DFT results

amorphous InGaZnO₄ cooled from the melt at 3 K/ps, In atom (with a share of the trapped electrons; neighbours O at 2.07, 2.14, 2.20, 2.28 and 2.43 Å; nearest metal In at 2.85 Å; 1.89 Å from the defect) at an O vacancy holding one H (charge -1; as H on metal; the missing O was bonded to 3 In; nearest metals In at 1.9 Å, In at 1.9 Å, In at 2.0 Å, Zn at 2.9 Å and Ga at 3.5 Å) by DFT-r2SCAN (remark: a learned potential made the glass; metals trap two of the electrons, and in HSE06 such forms are almost never as stable as charge +1; includes a lasting rearrangement of the glass) -> gain of s electrons in the atom's sphere (relative to the same atom without the defect) 0.07